First-principles data

Crystal	Case	Method	Remark	AR_↑ [fΩ m²]	AR_↓ [fΩ m²]
Mn at the symmetric Σ11 (113)[1$\bar{1}$0] tilt GB in face-centered cubic Cu	substituting for Cu, 4.72 solute atoms per nm²	PBEsol + Landauer transport	the same calculation in r2SCAN missed its lab check on pure metals' clean boundaries; what a magnetic solute adds depends strongly on the functional; may not be converged	0.181	1.04